Simulation summary

alpha-Ta5Si3 by rev-vdW-DF2 → formation enthalpy at 298 K including harmonic vibrational contributions -0.581 eV/atom
substitutional Hf on an Ga site with added H near the amorphous HfO2/amorphous InGaZnO4 interface, at a depth of 2.9 Å in amorphous InGaZnO4 from interface 1 by r²SCAN (remark: one site in one model; this method missed its lab check) → d(O-H), q = +2 1.009 Å, harmonic O-H stretch wavenumber, charge state +2 2837 1/cm, fundamental O-H stretch frequency (anharmonic), charge state +2 2350 1/cm, harmonic O–deuterium stretch wavenumber, q = +2 2066 1/cm, anharmonic stretch wavenumber of the O-D bond, charge +2 1817 1/cm
BPSG oxide with atomic ratios B/Si = 3/14 and P/Si = 2/14 (simulation cell Si28B6P4O75), reaction Si-O + H2O → Si-OH + H-O of one molecule with one Si-O bond, attack on Si bonded to 4 O, cleaving one typical 1.61 Å bond to O that bridges 2 Si at 144° by r2SCAN+rVV10 (remark: the glass is a bond-switching model) → zero-point energy (ZPE) contribution to the transition state energy, referenced to the isolated molecule and the empty glass 0.03 eV, ZPE correction to ΔE_rxn (relative to the separated gas molecule and glass) 0.11 eV
MoCl5 adsorbed on the clean α-MoO3(010) surface, adsorbed without dissociation, 0.77/nm² by RPBE-D3//r2SCAN+rVV10 (remark: not checked against measurements; the gap nearly closes, so it's sensitive to the cell and method) → E_slab+ads − E_slab − E_ads,free -0.62 eV
OH-terminated amorphous Al2O3 (7.2 OH nm⁻²), reaction O-H* + Mo(NtBu)2(NMe2)2 → O-Mo(NtBu)2(NMe2)* + HNMe2 (Mo(NtBu)2(NMe2)2 = bis(tert-butylimido)bis(dimethylamido)molybdenum) at a full inhibitor layer of bis(dimethylamino)dimethylsilane (bound by SiMe2(NMe2)2 + H* → SiC4H12N* + C2H7N; 1.8 per nm²), 1.11 nm² periodic slab model by HSE06-D3(BJ)//r2SCAN+rVV10 (remark: not checked against measurements; one patch of a glass that a learned potential made; the separated products may be too high; the slab has a lower form) → reaction energy including product desorption, relative to the separated reactants 0.21 eV
Hf0.5Zr0.5O2 (Pca2₁) doped with Si at 6.25% of the cation sublattice, (001)-oriented film at -2% biaxial strain, single Hf15Zr15Si2O64 special quasirandom structure by r2SCAN+rVV10 (remark: not checked against measurements) → a 5.188 Å, lattice parameter b 4.922 Å, lattice parameter c 5.105 Å
free-standing Hf0.5Zr0.5O2 slab (parent phase: polar orthorhombic Pca21, orientation: (101), cation layers: 8), polar axis: c, ordering: alternate Hf/Zr planes, surface substitution: O → 2 F, count on each face: 2 per 37 Å² cell by PBEsol on r2SCAN+rVV10 geometries (remark: not checked against measurements; includes the effect of the field from its faces' net charge; it may have no barrier to the lower form; only metastable) → slab excess energy over the bulk crystal and isolated HF and H2O at 0 K, divided by the combined area of both faces -0.233 J/m², energy with respect to the bulk monoclinic (P21/c) phase and isolated HF and H2O molecules at 0 K -11.6 meV per cation, ΔE_rxn per O exchanged for 2 F (clean-slab reference, HF consumed, H2O formed, negative if favored) -2.371 eV
amorphous Si40C44H60 (SiC:H, [H] = 42 at.%), reaction Si-CH3 + H2 → Si-H + CH4 of one molecule with one Si-CH3 bond, at one 1.89 Å bond picked for a low transition state, with the attacked Si bonded to 3 C and 1 Si, and the leaving C to 3 H and 1 Si at angles of 107°, 107° and 119° to the bond by PBE0-D3(BJ) on r2SCAN+rVV10 geometries (remark: not checked against measurements; the glass is a bond-switching model) → energy of the pre-reaction complex relative to the gas-phase molecule and the bare glass 0.24 eV